DFT results

| compound | symmetry | method | remark | energy of mixing ΔE_mix (reference states: V2O5 and Nb2O5, both in space group Pmmn) [meV/atom] |
|---|---|---|---|---|
| NbVO5 | Pmn2_1 | LDA+U | doubtful: it includes the strain energy of another functional's geometry | 12.94 |